Compound; Symmetry; Case; Method; Remark; Result
Co2CrGaO6; R3; -; HSE12s; -; "highest spin moment of any atom 2.864 μB; median energy of optical excitations 5.946 eV"
Sn5Ge6C; Pm; -; PET-OMAD-S (machine-learned potential); -; incompressibility 56 GPa
CoPtAs; F-43m; -; HSE; -; "D(E) averaged from about 0.2 eV below to about 0.2 eV above E_F 0.411 states/eV per atom; degree of spin polarisation around E_F -7.44 %; highest spin moment of any atom 1.705 μB"
PbCuO2; Cmmm; -; GGA-PBEsol; -; D(E) averaged from about 0.2 eV below to about 0.2 eV above E_F 0.374 states/eV per atom
AlS2; P-1; on the lattice of GaS2; r2SCAN+D3(BJ); -; "G_Hill 16.37 GPa; isotropic Young's modulus in the Voigt–Reuss–Hill (VRH) scheme 40.20 GPa; Poisson's ratio ν_H in the Hill approximation 0.228"
AgSe2O5; C2/c; -; r2SCAN+D3(BJ); -; volume 15.0 Å³/atom
W2Cr3N5; P-6m2; -; RPA@r2SCAN; -; formation energy per atom -0.37 eV/atom
Ru2RhNi2Ga5; R-3m; +0.5% uniaxial deformation along [0001]; rSCAN; -; D(E) averaged from about 0.2 eV below to about 0.2 eV above E_F 0.390 states/eV per atom
Zr2MoAg; P4/mmm; -; PBEsol+DMFT; -; computed VBM–CBM gap 0.00 eV
NbCo3NiAg; R3m; -; PET-OMat-S (machine-learned potential); -; volume 12.8 Å³/atom
AuSbTe2; Cmmm; -; r²SCAN; doubtful; mean magnitude of the group velocity on the Fermi surface 8.903 10⁵ m/s
HfZrMo4O16; Pm; +0.8% biaxial strain in the (001) plane; mBEEF; -; computed minimum direct band gap 3.752 eV